Simulation summary

Crystal	Symmetry	Theory	Formation energy [eV/atom]
Sc3As2Se	Immm	PET-OMAD-S (machine-learned potential)	-1.6
BaCaGe4Se10	P1, No. 1	r2SCAN	-0.7